Within r²SCAN, Ta substituting for Ge in Fe3Ge (space group Pm-3m) (1 in 8) is found to have a density of states within about 0.4 eV of the Fermi level of 0.563 states/eV per atom, a spin polarisation near the Fermi level of -16.56 %, a net spin moment of the cell of 59.73 μB and a largest spin moment on one atom of 2.673 μB.
VFe2Pd2Pt4 (space group Cm, no. 8) was studied in r²SCAN (remark: doubtful), where its formation energy equals -0.38 eV per atom.